Calculated properties

Compound, Case, Theory, Remark, IR intensity per cell with the field normal to the surface [km/mol]
"Si(100)-(2×1) with coadsorbed OH and H (one pair per dimer, all OH along one edge of the dimer row)", "band of the Hf-O stretch of O bonded to Hf and Si (mixed with the motion of the slab's own bonds; Si-O stretch of O bonded to Hf and Si; one mode per cell) at the reacting site after the step O-H* + Hf(NEtMe)4 → O-Hf(NEtMe)3* + HNEtMe, A_cell = 1.2 nm²", DFT (PBEsol), not checked against measurements; the product may have lower forms, 6.4
alpha-cristobalite SiO2 (101) surface carrying 4.9 × 10¹⁴ single silanols/cm², "band of the O-H stretch of weakly hydrogen-bonded OH bonded to Si (the higher in wavenumber of 2 such; 2 modes per cell) at the reacting site before the step O-H* + InMe3 → O-InMe2* + CH4, A_cell = 1.6 nm²", r²SCAN+rVV10, not checked against measurements, 8.9
"Ge(100)-(2×1) with coadsorbed OH and H (one pair per dimer, all OH along one edge of the dimer row)", "band of the O-H stretch of OH bonded to Ge (one mode per cell) at the reacting site after the step O-H* + SiMe3(NMe2) → O-SiMe3* + HNMe2, A_cell = 1.3 nm²", r²SCAN+rVV10, not checked against measurements; the product may have lower forms, 18
bare (111)-oriented Rh, "band of the symmetric C-H stretch of CH3 bonded to three Rh (one mode per cell) at the reacting site after the step InMe3 → InMe2* + Me*, A_cell = 1.0 nm²", DFT (PBEsol), not checked against measurements; the product may have lower forms, 0.1
bare (110)-oriented Mo, "band of the antisymmetric Mo-N stretch of N bonded to two C and two Mo (mixed with the skeletal bend at N bonded to two C and two Mo; one mode per cell) at the reacting site before the step NMe2* → MeN=CH2* + H* (earlier: NMe2 is adsorbed alone), A_cell = 1.1 nm²", rev-vdW-DF2, not checked against measurements, 0.0
"SiC(11-20) (4H polytype, otherwise H-capped)", "band of the bend of SiH bonded to three C (6 modes per cell) beside the reacting site before the step SiH4(g) → SiH3* + H* (at two bonded surface atoms (bare Si and bare C)), A_cell = 1.1 nm²", DFT (PBEsol), "not checked against measurements; less sure, as it couples to atoms that were held", 13
(0001) face of beta-Si3N4 carrying 6.0 NH2 sites and 6.0 NH sites per nm², "band of the rock of NH2 bonded to Si (3 modes per cell) at the reacting site before the step N-H* + RuCp2 → N-Ru(C5H5)* + CpH, A_cell = 1.5 nm²", r²SCAN+rVV10, not checked against measurements, 4.3
hydroxylated monoclinic HfO2(-111) with terminal and bridging OH densities of 2.3 and 2.3 nm⁻² respectively, "band of the bend of OH bonded to two Hf (the lower in wavenumber of 2 such; one mode per cell) at the reacting site before the step O-H* + AlMe3 → O-AlMe2* + CH4, A_cell = 1.3 nm²", DFT (PBEsol), not checked against measurements, 25
OH-terminated amorphous InGaZnO4 (6.9 OH nm⁻²), "band of the rock of CH3 bonded to Si (the lower in wavenumber of 2 such; one mode per cell) at the reacting site after the step O-H* + O-SiMe2(NMe2)* → (O)2SiMe2* + HNMe2 (earlier: SiMe2(NMe2)2 binds at O-H and loses NMe2 as HNMe2), A_cell = 1.2 nm²", r²SCAN+rVV10, "not checked against measurements; one small patch, and a learned potential made the glass; the product may have lower forms", 1.8
"Ru(0001), with a quarter layer of O in hcp hollows (2×2)", "band of the symmetric C-H stretch of CH3 bonded to Al (one mode per cell) at the reacting site after the step AlMe3 → AlMe2* + Me*, 1.0 nm² cell", r²SCAN+rVV10, not checked against measurements; the product may have lower forms, 5.1
"hydroxylated α-Al2O3(0001), with 15.3 bridging OH per nm²", "band of the O-H stretch of weakly hydrogen-bonded OH bonded to two Al (the lower in wavenumber of 2 such; one mode per cell) at the reacting site before the step O-SiMe3* + AlMe3 → O-AlMe2* + SiMe4 (earlier: SiMe3(NMe2) binds at O-H and loses NMe2 as HNMe2), 1.4 nm² cell", DFT (PBEsol), not checked against measurements, 50
bare (111)-oriented Cu, "band of the bend of CH bonded to two C (mixed with the bend of CH bonded to two C and Cu; the 7th highest in wavenumber of 8 such; one mode per cell) at the reacting site after the step aniline → NHPh* + H* (aniline dissociates at a bond to H), A_cell = 0.9 nm²", r²SCAN+rVV10, not checked against measurements; the product may have lower forms, 0.1